DFT results

crystal	space group	case	functional	remark	result
K5AgO2Po	P4/mmm, no. 123	-	r2SCAN	-	compression modulus 23 GPa
AlMnNi2C	P4/mmm	-	PET-OMat-S (machine-learned potential)	-	compression modulus 222 GPa
HfTaS2Se2	C2/m, no. 12	(100) in-plane biaxial strain of -2.25%	rev-vdW-DF2	-	N(E) within ~0.2 eV of E_F 0.340 states/eV per atom; strain energy 12.33 meV/atom; ⟨σ_∥⟩ (tension positive) -4.056 GPa
Ru6Cd5P	Immm, no. 71	at a pressure of 20 GPa	AM05	-	N(E) within ~0.4 eV of E_F 1.064 states/eV per atom; maximum local spin moment 0.001 Bohr magnetons
Nb3Ir3Ge2Si	P-62m, no. 189	-	optB88-vdW	doubtful: the average over energy may be far from the value at the Fermi level itself, and can even change the other way	N(E) within ~0.2 eV of E_F 0.944 states/eV per atom
MgRh4In3	Cmmm, no. 65	at the lattice parameters of MgRh4Al3	PBEsol	-	calculated band gap E_g 0.00 eV
Cs2AuAs	Cmcm, no. 63	-	PBEsol	-	compression modulus 18 GPa
BaV5O8	P4/m, no. 83	at the lattice parameters of BaNb5O8	PBEsol+DMFT	-	maximum long-time d-shell magnetic moment in the paramagnetic phase 0.495 Bohr magnetons; largest instantaneous d-shell magnetic moment 1.753 Bohr magnetons; quasiparticle mass renormalisation 1.659
SrBi4O6Br2	I4/mmm, no. 139	-	BEEF-vdW	-	V/N 21.4 Å³ per atom
ErCoC	P42/mmc	+0.8% uniaxial strain along [100]	PBEsol+DMFT	-	maximum long-time d-shell magnetic moment in the paramagnetic phase 0.623 Bohr magnetons; largest instantaneous d-shell magnetic moment 1.541 Bohr magnetons; quasiparticle mass renormalisation 2.108
Sr2FeWSe6	Fm-3m, no. 225	-	LDA (VWN)	-	N(E) within ~0.2 eV of E_F 0.823 states/eV per atom; spin polarization around the Fermi energy -10.77 %; maximum local spin moment 2.872 Bohr magnetons
Eu2STe	P4/mmm	-	MACE-MPA-0 (machine-learned potential)	-	V/N 30.5 Å³ per atom
AlCo3Ag	R3m, no. 160	-	r2SCAN	-	N(E) within ~0.2 eV of E_F 0.554 states/eV per atom; spin polarization around the Fermi energy -48.64 %; maximum local spin moment 1.956 Bohr magnetons
CrTi2NbN4	Cm, no. 8	parallel magnetic moments	PBEsol	-	V/N 9.4 Å³ per atom
Cu2CaGeSe4	I-42m, no. 121	-	PET-OMat-S (machine-learned potential)	without LO-TO splitting	ω_max(Γ) 256 cm^-1
PuZn2	Fd-3m, no. 227	-	mBEEF	-	magnetic moment 1.95 Bohr magnetons per atom
Cu2HgSnSeS2Te	Cm, no. 8	-	PET-OMAD-S (machine-learned potential)	-	lowest ω_opt(Γ) (< 0 if imaginary) 34.59 cm^-1
Mg2Pb3GeSn2S8	C2/m, no. 12	-	PBEsol	-	formation energy from the elements -0.66 eV/atom
Ta5Pd2	I4/mmm, no. 139	+3.6% strain along [100], no Poisson relaxation	r2SCAN	-	average nearest-neighbor distance 2.806 Å; minimum first-shell coordination distance d_min of Ta 2.748 Å; maximum first-shell bond length around tantalum 3.404 Å
C2HCl5	Pnma, no. 62	uniaxially strained by +2.4% along [001]	r2SCAN+D3(BJ)	-	V/N 21.4 Å³ per atom
FeTi2Si2	Immm, no. 71	-	MS0	doubtful: it includes the strain energy of another functional's geometry	formation energy from the elements -0.54 eV/atom
TiPdSi	P63mc, no. 186	-	r2SCAN	-	compression modulus 158 GPa
Au2CuPbTe4	I-42m, no. 121	-	HSE06	-	compression modulus 51 GPa
MoCr5AlGa	Pmm2	+2.4% biaxial strain in the (001) plane, other dimensions held	r2SCAN	-	average nearest-neighbor distance 2.359 Å; minimum first-shell coordination distance d_min of Al 2.604 Å; maximum first-shell bond length around aluminum 2.662 Å
CaMgZn2Se4	Imm2, no. 44	-	HSE06	-	ΔE relative to the Amm2 configuration 4.526 meV/atom
ordered YOI0.25Br0.75	I4mm, no. 107	-	MVS	doubtful	hole eff. mass (directional harmonic avg.) 0.847 mₑ
RbCrTe2	C2/c, no. 15	-	r2SCAN	-	average of the 2 shortest interatomic distances from the Te site 2.609 Å
SbAl3N2P2	P3m1, no. 156	-	WC	-	calculated band gap E_g 0.00 eV
ScInPbCl6	P312	on the lattice of ScInPbBr6	HSE06	-	calculated band gap E_g 4.55 eV
HfTa3Nb2Ru6	P4mm	-	HSE06	-	V/N 15.9 Å³ per atom
C28H20N2O2S2	P21/c, no. 14	at a pressure of 0.5 GPa	HSE06+D3(BJ)	-	calculated band gap E_g 1.75 eV
CH3Cl3Sn	Pnma, no. 62	under +1.2% shear between [001] and [010]	HSE06+D3(BJ)	-	calculated band gap E_g 5.11 eV